{"compound": "hexagonal-diamond Ge", "system": "Be_Ge center, doped with 2.78% beryllium", "method": "mBJ", "computed max. energy gap near EF [eV]": 0.428, "computed E_gap (HOMO-LUMO) [eV]": 0.000}
{"compound": "YSc4AlN6", "space_group": "Pmm2, #25", "system": "neutral V_Y center, 48-atom supercell", "method": "DFT-LDA", "computed max. energy gap near EF [eV]": 0.384, "computed E_gap (HOMO-LUMO) [eV]": 0.000}
{"compound": "Cd5Zn3S3Se5", "space_group": "P3m1, #156", "system": "As_S center (site 1 of 3), site fraction 1/9", "method": "HSE06 hybrid DFT", "computed max. energy gap near EF [eV]": 1.522, "computed E_gap (HOMO-LUMO) [eV]": 0.000}
{"compound": "In2Ga3AlSb6", "space_group": "P-4m2, #115", "system": "Tl_In center, doped with 25% thallium", "method": "HISS", "computed max. energy gap near EF [eV]": 0.878, "computed E_gap (HOMO-LUMO) [eV]": 0.878}